According to r²SCAN, K8Au2TeCl5 in Cmmm, No. 65 (far pair) has a shortest Te–Te distance of 6.504 angstrom.
At the HSE level, Hg6Zn3TeS5Se3 in P1, No. 1 (middle pair) shows a shortest Te–Te distance of 4.437 angstrom.
At the r²SCAN level, In3Ga6As8Te in Cm, No. 8 (close pair) shows a shortest Te–Te distance of 4.124 angstrom.